First-principles data

Crystal; Symmetry; Functional; Result
Y5AuZn4; P4/mmm, tetragonal; r²SCAN; formation energy from the elements -0.50 eV atom⁻¹
MnPaReO6; P-31c, trigonal; r²SCAN+U; average electron effective mass 7.40 m_0
MgHf4InC2; P-6m2, hexagonal; r²SCAN; "minimum hafnium–carbon bond distance d_min 2.26 Å; minimum hafnium–indium bond distance d_min 3.13 Å; minimum magnesium–hafnium bond distance d_min 3.28 Å"
Y3CSe; C2/c, monoclinic; r²SCAN; "mean Y Bader volume 21.7 Å^3; mean C Bader volume 21.9 Å^3; mean Se Bader volume 31.8 Å^3"